Computed values

non-crystalline SnInAlOx (Sn:In:Al = 68:21:11) / r2SCAN+rVV10 (remark: a learned potential made the glass) / Cahill-Pohl minimum thermal conductivity at 300 K 0.99 W m-1 K-1 / Cahill minimum lattice thermal conductivity κ_min at high temperature 1.1 W m-1 K-1 / longitudinal acoustic (LA) sound velocity v_LA 5.31 km/s / transverse acoustic velocity 2.79 km/s